When the (0 0 1) facet of Y₂Be₂MnSi₂O₁₀ in P2₁/c, monoclinic is calculated with r2SCAN+U, the surface energy is 1.22 J/m². When Hg₂SnSiP₄ in I4̄, tetragonal is calculated with a fit to the RPA's screening (on r2SCAN's bands), the inverse range of the screening is 1.22 Å⁻¹. We ran DFT-HSE06 on rutile hafnium oxide and found that its computed least direct gap is 5.64 eV. Experiment gives HfO2 (phase not stated) a smallest direct gap of 5.9 eV. When CrFeSn4 in I422 is calculated with DFT-r2SCAN, the shear modulus is 50 GPa and the Young's modulus is 121 GPa. When MgZr₂Cu₂ in P4/mbm, tetragonal is calculated with DFT-PBEsol, the bulk modulus is 109 GPa. When ThNi2Ir3 in P6/mmm is calculated with DFT-r2SCAN, the mean energy of a set of vacancies is 2.19 eV. We ran DFT-r2SCAN on SnO(SO₄) in C2/c, monoclinic and found that its density is 4.15 g/cm³, its energy above competing phases is 24 meV/atom and its cohesive energy is 4.43 eV/atom. When Al₂Hf₅N₃ in R3̄m, rhombohedral is calculated with DFT-r2SCAN, the density is 11.09 g/cm³, the energy above competing phases is 33 meV/atom, the cohesive energy is 6.65 eV/atom and the states at Fermi level is 0.34 per eV per atom. We ran DFT-r2SCAN on Cs₂TeBrClF₄ in C2/c, monoclinic and found that its depth of the self-trapped hole's level is 3.26 eV and its hole self-trapping energy is 1.37 eV. When Zr₂TaC₂ in C2/c, monoclinic is calculated with DFT-r2SCAN, the net moment is 0.00 μB per atom. We ran DFT-r2SCAN on InGaO₃ in C2/c, monoclinic and found that its computed least direct gap is 2.25 eV. In the lab, InGaO3 (β-Ga2O3 type, C2/m) shows a band gap of 3.3 eV (approximate). When Ir₂Zn in P3̄m1, trigonal is calculated with r2SCAN+rVV10, the energy of formation is -0.08 eV per atom. When FeTiTe in F-43m is calculated with DFT-r2SCAN, the density is 7.70 g/cm³, the energy above competing phases is 150 meV/atom and the cohesive energy is 4.28 eV/atom. When Zn₂PdO₄ in Cmmm, orthorhombic is calculated with DFT-HSE06, the volume is 11.2 Å³ per atom. When TiSi₃₉C₄₀ in Pm, monoclinic is calculated with DFT-r2SCAN, the computed band gap is 2.38 eV. When Rb₁₅Ag₈Tb₈CuCl₄₈ in Fmm2, orthorhombic is calculated with DFT-PBEsol, the energy of formation is -1.81 eV per atom. When CaZr₃₅ in P6/mmm, hexagonal is calculated with DFT-r2SCAN, the energy of formation is 0.03 eV per atom. When Sm3ReO8 in P21/c is calculated with DFT-HSE06 (remark: 4f levels left out), the computed band gap is 3.04 eV. When the (010) surface of PtZn3 in Cm is calculated with DFT-r2SCAN, the surface energy is 1.25 J/m². We ran DFT-r2SCAN on NaRh₂H₇ in Cmmm, orthorhombic and found that its density is 4.81 g/cm³, its energy above competing phases is 26 meV/atom, its cohesive energy is 2.98 eV/atom and its states at Fermi level is 0.13 per eV per atom. We ran DFT-r2SCAN on the (1 1 0) facet of rubidium cadmium bromide in Pnma, orthorhombic (remark: perhaps lowered by a distortion) and found that its surface energy is 0.20 J/m². We ran DFT-r2SCAN on the (1 1 0) facet of Li₃La₃Sb₄ in I4̄3d, cubic and found that its surface energy is 0.56 J/m². We ran r2SCAN+rVV10 on SrCa₂Ru₂O₇ in Cmc2₁, orthorhombic and found that its energy of formation is -2.30 eV per atom. When CsGdF₄ in Pmma, orthorhombic is calculated with DFT-r2SCAN, the shear modulus is 17 GPa and the Young's modulus is 45 GPa. When Mn₂Si in Cmcm, orthorhombic is calculated with DFT-r2SCAN, the volume is 12.8 Å³ per atom. We ran r2SCAN+rVV10 on CsNd12Te14 in Pmm2 (remark: 4f levels left out) and found that its computed band gap is 0.00 eV. We ran r2SCAN+rVV10 on Pt2AsP3 in Pm and found that its energy of formation is -0.68 eV per atom. When Na₂TaNbTe₄ in Pmmn, orthorhombic is calculated with r2SCAN+rVV10, the net moment is 0.00 μB per atom. We ran DFT-r2SCAN on Ta₂V₃Si in P6₃/mmc, hexagonal and found that its energy of formation is -0.37 eV per atom. We ran r2SCAN+rVV10 on the (0 0 1) facet of Ra₂PdHO₂ in Immm, orthorhombic and found that its surface energy is 0.66 J/m². When Y₃GeC in Pnma, orthorhombic is calculated with DFT-PBEsol, the volume is 21.6 Å³ per atom. We ran DFT-r2SCAN on Ti4Fe3Cd2 in I4/mmm and found that its computed band gap is 0.00 eV.